Simulation summary

Formula, Functional, Remark, Thermochemical reaction threshold ΔE(0 K) [eV]
gas-phase ion-pair formation e⁻ + Sn(iPr)(NMe2)3 → Sn(NMe2)3⁻ + iPr⁺ + e⁻, ωB97M-V//ωB97X-D3(BJ), not checked against measurements, 7.33
the gas-phase dissociative electron attachment e⁻ + SiCl3(NCO) → SiCl2(NCO) + Cl⁻, B2GP-PLYP-D3(BJ)//ωB97X-D3(BJ), not checked against measurements, 1.17
gas-phase DI channel e⁻ + ZnHF → 2e⁻ + ZnH⁺ + F, PBE0-D3(BJ)//ωB97X-D3(BJ), not checked against measurements, 13.23
gas-phase dissociative ionization e⁻ + ZnMe(iPr) → Zn(iPr) + CH3⁺ + 2 e⁻, CCSD(T)//ωB97X-D3(BJ), not checked against measurements, 12.89